Simulation summary

## Hf$_3$Rh$_2$NiGa$_3$ in P$\bar{6}$2m, No. 189
PBEsol+DMFT results
largest long-lived d-shell local moment in the paramagnetic state: 0.033 μB
maximum instantaneous local moment of a d shell: 1.229 μB
mass enhancement m*/m: 1.055

## Mg$_2$Cd$_4$SeTe$_5$ in Pmm2, No. 25, neutral V$_\text{Cd}$ center (site 3 of 4), 24-atom cell
DFT-LDA results
remark: doubtful: the moment doesn't fit the electron count, so bands are partly filled on this k-mesh
calculated largest gap near E$_F$: 1.055 eV
calculated electronic gap between occupied and empty levels: 0.000 eV